r2SCAN meta-GGA gives Al on Mo's site in a stack of amorphous Al2O3 between Mo(110) electrodes (in the electrode's outer plane at interface 1, at a site bonded to 3 Al + 10 Mo, 8.9×10¹³ per cm²) (remark: one site in one model) a shortest bond length of the Al atom, to Mo of 2.71 Å and a QTAIM atomic charge of Al of 0.84 e.